When the initial uptake of tricarbonyl(trimethylenemethane)ruthenium after the inhibitor aniline (100 Pa; a layer with a one-molecule gap in each cell wherever it stays) on bare NiSi(010), in the setting Pnma, whose b is the shortest axis versus amorphous SiO2 with 4.1 OH per nm² (precursor partial pressure 10 Pa) is calculated with transition-state theory on rev-vdW-DF2//r2SCAN+rVV10 (no better than guessing on published processes) (remark: this method missed its lab check on sticking probabilities; first steps on ideal surfaces, not a film's selectivity; one patch of a glass that a learned potential made; the limits are for a further step that takes 1 s or no time; the reference surface relaxed to a lower form; the slab has a lower form; this approach missed its lab check on selectivity; uptake on NiSi(010) is rough), the lower-bound estimate of the decadic logarithm of the uptake-rate ratio of NiSi(010) to SiO2 at 250 °C is -1.3, the lower-bound estimate of the decadic logarithm of the uptake-rate ratio of NiSi(010) to SiO2 at 350 °C is -3.2, the upper limit of the common logarithm of the ratio of the uptake rate on the (010) surface of NiSi to that on SiO2 at 250 °C is 1.1 and the upper limit of the common logarithm of the ratio of the uptake rate on the (010) surface of NiSi to that on SiO2 at 350 °C is 3.3.